Formula; Space group; Case; Functional; Remark; Energy of formation [eV]
Al2Se3; P3m1; neutral Se vacancy (site 2 of 3), 45-atom cell, Se-rich; rVV10; -; 3.34
Hf3B2Bi; #194; neutral vacancy on the Bi sublattice, 36-atom host supercell, chemical potentials taken from the elemental phases; PET-MAD-S 1.6 (machine-learned potential); -; 1.68
NiCo2ScC; #123; neutral C-on-Ni antisite defect, 30-atom host supercell, chemical potentials taken from the elemental phases; DFT (PBEsol); -; 1.38
MoNCl3; #2; neutral vacancy on the Cl sublattice (site 4 of 6), 40-atom host supercell, chemical potentials taken from the elemental phases; HSE06 hybrid DFT; doubtful: it includes the strain energy of another functional's geometry; 1.37
Mg3S2Se; Cc; neutral S vacancy (site 1 of 2), 72-atom cell, from the pure elements; HSE06 hybrid DFT; doubtful: it includes the strain energy of another functional's geometry; 4.52
CuPd4Sr2Si3; #115; neutral vacancy on the Sr sublattice, 30-atom host supercell, chemical potentials taken from the elemental phases; DFT (PBEsol); -; 3.50
HgCd4S3Te2; #8; neutral vacancy on the Te sublattice (site 1 of 2), 30-atom host supercell, chemical potentials taken from the elemental phases; SevenNet-l3i5 (machine-learned potential); -; 1.90
PdZrMg; #157; neutral vacancy on the Pd sublattice (6-fold site), 27-atom host supercell, chemical potentials taken from the elemental phases; r2SCAN meta-GGA; -; 1.33
In2Sn3S7; P21/m; neutral Sn vacancy (site 1 of 3), 48-atom cell, from the pure elements; optPBE-vdW; doubtful: it includes the strain energy of another functional's geometry; 1.80
SrAg2BiF8; P-1; neutral Bi-on-Ag antisite, 36-atom cell, from the pure elements; r2SCAN+SOC; doubtful: it includes the strain energy of another functional's geometry; -4.53
GaCuPt2; #123; neutral Cu-on-Pt antisite defect, 32-atom host supercell, chemical potentials taken from the elemental phases; PET-OMat-S (machine-learned potential); -; 0.63
ScSbSe2Te; #1; neutral vacancy on the Sc sublattice (next to 3 Se and 3 Te), 30-atom host supercell, chemical potentials taken from the elemental phases; BEEF-vdW; doubtful: it includes the strain energy of another functional's geometry; 4.00
SrLi2AsH; #63; neutral vacancy on the H sublattice, 40-atom host supercell, chemical potentials taken from the elemental phases; MS-B86bl; doubtful: it includes the strain energy of another functional's geometry; 1.04
Ga5In2As5Sb2; #8; neutral Ga self-interstitial, 42-atom host supercell, chemical potentials taken from the elemental phases; MACE-MPA-0+D3(BJ) (machine-learned potential); -; 1.39
Sn2Cd2PSb3; #5; neutral vacancy on the Sn sublattice, 32-atom host supercell, chemical potentials taken from the elemental phases; r2SCAN meta-GGA; doubtful: it includes the strain energy of another functional's geometry; 1.10
CmPt2; #227; neutral vacancy on the Pt sublattice, curium-rich environment, 24 atoms per supercell; DFT (PBEsol); -; 1.17